Calculated properties

formula, case, functional, remark, total binding energy of the two co-adsorbed molecules before reaction (negative if bound) [eV], "net reaction energy including product desorption, relative to the separated reactants [eV]", "E_rxn at the best site found, isolated reactants to isolated products [eV]", "reaction energy to the adsorbed products, referenced to the separated reactants, excluding desorption [eV]"
hydroxylated α-quartz SiO2(0001) with 9.7 geminal silanols per nm², "etch step (*O)2SiF2 + HF(g) + HF(g) → (*O)SiF3 + *OH + HF(g) (HF breaking the Si-O back bond, with a second HF as the proton's relay), simulation cell with a 1.44 nm² cross-section parallel to the surface", ωB97M-V//r²SCAN+rVV10, not checked against measurements, -1.03, -0.01, -0.37, -0.37